Calculated properties

formula; system; method; remark; result
hydroxylated m-HfO2(-111) slab with 2.3 singly coordinated and 2.3 bridge-bonded OH groups per nm² of surface; "C atom (in C6H16HfN2; bonded to 2 H, N and C; C-N 1.49 Å, C-C 1.53 Å) of the adsorbed product of the step O-H* + O-Hf(NEtMe)3* → (O)2Hf(NEtMe)2* + HNEtMe (earlier: Hf(NEtMe)4 binds at O-H and loses NEtMe as HNEtMe), coverage 0.76 per nm²"; HSE06 ΔSCF on r2SCAN+rVV10 geometries; "its lab check passed, but had no case like this; the product may have lower forms"; core-level C 1s binding energy (from the vacuum level of the adsorbate-free surface, calibrated to one measured line) 289.97 eV
bare Rh(111) slab; "C atom (bonded to O and 2 C, and to Rh of the surface; C-O 1.37 Å, C-C 1.47 to 1.52 Å, C-surface Rh 2.12 Å) of intact adsorbed hexafluoroacetylacetone (enol), coverage 1.01 per nm²"; r2SCAN ΔSCF on r2SCAN+rVV10 geometries; its lab check passed, but had no case like this; core-level C 1s binding energy (from the Fermi level, calibrated to one measured line) 285.34 eV
bare Mo(110); C atom (bonded to 2 H and C, and to 3 Mo of the surface) of intact adsorbed (2,4-dimethylpentadienyl)(ethylcyclopentadienyl)ruthenium, coverage 0.89 per nm²; RPBE ΔSCF on r2SCAN+rVV10 geometries; "its lab check passed, but had no case like this; partly dissociated, with a bond stretched by over 18%"; core-level C 1s binding energy (from the Fermi level, calibrated to one measured line) 284.42 eV
amorphous SiO2 with 4.1 OH per nm²; "C atom (in C16H41HfN4; bonded to 3 H and C; C-C 1.52 Å) of reacted Hf(NEt2)4 (turned into C16H41HfN4 (with H from the slab, on O)), coverage 0.34 per nm²"; r2SCAN ΔSCF on r2SCAN+rVV10 geometries; "its lab check passed, but had no case like this; one small patch, and a learned potential made the glass; the surface is metastable, as it has a lower form; other products may be lower"; core-level C 1s binding energy (from the vacuum level of the adsorbate-free surface, calibrated to one measured line) 289.19 eV
bare Al(111) slab; "C atom (in C2H6N; bonded to 3 H and N; one of 2 alike) of the adsorbed product of the step SiMe3* → SiMe2* + Me* (earlier: SiMe3(NMe2) dissociates at its bond to NMe2), coverage 0.91 per nm²"; PBEsol ΔSCF on r2SCAN+rVV10 geometries; "its lab check passed, but had no case like this; the product may have lower forms"; core-level C 1s binding energy (from the Fermi level, calibrated to one measured line) 285.74 eV
β-Si3N4(0001) surface with 6.0 NH2 and 6.0 NH groups per nm²; "C atom (bonded to 3 H and C; one of 8 alike) of intact adsorbed Hf(OiPr)4, coverage 0.67 per nm²"; r2SCAN ΔSCF on r2SCAN+rVV10 geometries; its lab check passed, but had no case like this; core-level C 1s binding energy (from the vacuum level of the adsorbate-free surface, calibrated to one measured line) 289.19 eV
amorphous Al2O3 with 7.2 OH groups/nm²; C atom (bonded to 3 H and C) of intact adsorbed EtSH, coverage 0.90 per nm²; r2SCAN ΔSCF on r2SCAN+rVV10 geometries; "its lab check passed, but had no case like this; one small patch, and a learned potential made the glass; the surface is metastable, as it has a lower form"; core-level C 1s binding energy (from the vacuum level of the adsorbate-free surface, calibrated to one measured line) 290.25 eV
clean amorphous InGaZnO4 surface; "C atom (bonded to 3 H and In; C-In 2.16 Å) of intact adsorbed (3-dimethylaminopropyl)dimethylindium, coverage 0.86 per nm²"; r2SCAN ΔSCF on r2SCAN+rVV10 geometries; "its lab check passed, but had no case like this; one small patch, and a learned potential made the glass; partly dissociated, with a bond stretched by over 18%; at best metastable, as a reacted form is lower"; core-level C 1s binding energy (from the vacuum level of the adsorbate-free surface, calibrated to one measured line) 290.11 eV
bare Ir(111) slab; "C atom (in C6H18N3Sn; bonded to 3 H and N; one of 6 alike) of reacted Sn(NMe2)4 (split into C6H18N3Sn (on Ir) and C2H6N (on Ir)), coverage 0.98 per nm²"; PBEsol ΔSCF on r2SCAN+rVV10 geometries; "its lab check passed, but had no case like this; other products may be lower"; core-level C 1s binding energy (from the Fermi level, calibrated to one measured line) 285.23 eV
clean Si(100)-p(2×2) surface with asymmetric dimers; C atom (bonded to 2 H, and to 2 Si of the surface) of intact adsorbed CH2, coverage 0.85 per nm²; PBEsol ΔSCF on r2SCAN+rVV10 geometries; -; core-level C 1s binding energy (from the vacuum level of the adsorbate-free surface, calibrated to one measured line) 288.65 eV
gaseous tetraisopropoxohafnium (Hf(OiPr)4); "C atom (bonded to H, O and 2 C; one of 4 alike), isolated molecule"; RPBE ΔSCF on r2SCAN+rVV10 geometries; its lab check passed, but lacked some of these elements; "core-level C 1s binding energy (from the vacuum level, calibrated to one measured line) 291.66 eV; core-level C 1s binding-energy shift (relative to C bonded to 4 H in gaseous CH4) 0.82 eV"
bare Ru(0001); "C atom (in C2H3O; bonded to 3 H and C) of reacted MeCHO (split into C2H3O (on Ru) and H (on Ru)), coverage 0.99 per nm²"; PBEsol ΔSCF on r2SCAN+rVV10 geometries; other products may be lower; core-level C 1s binding energy (from the Fermi level, calibrated to one measured line) 284.36 eV
gaseous (cyclopentadienyl)trimethoxotitanium (TiCp(OMe)3); "C atom (bonded to H, 2 C and Ti; one of 5 alike), isolated molecule"; r2SCAN ΔSCF on r2SCAN+rVV10 geometries; -; "core-level C 1s binding energy (from the vacuum level, calibrated to one measured line) 290.24 eV; core-level C 1s binding-energy shift (relative to C bonded to 4 H in gaseous CH4) -0.60 eV; initial-state part of the C 1s shift (relative to C bonded to 4 H in gaseous CH4) 0.99 eV; final-state (screening) part of the C 1s shift (relative to C bonded to 4 H in gaseous CH4) -1.59 eV"
gaseous 1,3-dimethylimidazol-2-ylidene (IMe); C atom (bonded to 2 N), isolated molecule; RPBE ΔSCF on r2SCAN+rVV10 geometries; -; "core-level C 1s binding energy (from the vacuum level, calibrated to one measured line) 289.95 eV; core-level C 1s binding-energy shift (relative to C bonded to 4 H in gaseous CH4) -0.89 eV"
bare W(110) slab; "C atom (in C3H7Si; bonded to 3 H and C) of reacted Si(nPr)Cl3 (split into C3H7Si (on W) and 3 × Cl (on W)), coverage 0.88 per nm²"; RPBE ΔSCF on r2SCAN+rVV10 geometries; "its lab check passed, but had no case like this; other products may be lower; a charge-transfer final state, so the main line may lie higher"; core-level C 1s binding energy (from the Fermi level, calibrated to one measured line) 284.59 eV
bare Cu(111) slab; "C atom (in C8H8O2Ru; bonded to H, 2 C and Ru; one of 4 alike) of reacted tricarbonyl(1,3-cyclohexadiene)ruthenium (split into C8H8O2Ru (on Cu) and CO (on Cu)), coverage 1.14 per nm²"; RPBE ΔSCF on r2SCAN+rVV10 geometries; "its lab check passed, but had no case like this; other products may be lower"; core-level C 1s binding energy (from the Fermi level, calibrated to one measured line) 283.94 eV